Simulation summary

## Pt4IrCo4 (Cmcm, No. 63)
DFT (r2SCAN) results
magnetic moment per atom: 1.18 μ_B/atom

## Ga2ZnMg2BaGe2O10F2 (C2, No. 5)
hybrid DFT (HSE06) results
magnetic moment per atom: 0.00 μ_B/atom

## TlRhMg (Cmcm, No. 63)
DFT (r2SCAN) results
magnetic moment per atom: 0.00 μ_B/atom

## TiO5Se (P4/n, No. 85)
r2SCAN+U+rVV10 results
magnetic moment per atom: 0.00 μ_B/atom